First-principles data

With r2SCAN, we obtain for Hf2La2O7 pyrochlore a highest Γ-point phonon frequency including LO-TO splitting of 763 1/cm.

Calculations on V2GeC MAX phase with HSEsol yield an atomic volume of 11.2 Å3/atom.

Calculations on AlTa2C MAX phase with r2SCAN, harmonic (remark: the same as without the splitting, since it is a metal in r²SCAN) yield a highest Γ-point phonon frequency including LO-TO splitting of 666 1/cm.

Calculations on V6BaO11 (P6_3/mmc, hexagonal) with SCAN yield a m_spin(V) of 1.40 μB.